Simulation summary

crystal & space group & system & method & density of states within about 0.2 eV of the Fermi energy [states/eV per atom] \\
\hline
Ta$_2$Ru$_3$In & P4/mmm, No. 123 & - & TM & 0.661 \\
Sr2Ag & Pnnm & at 4 GPa & DFT (LDA) & 0.738 \\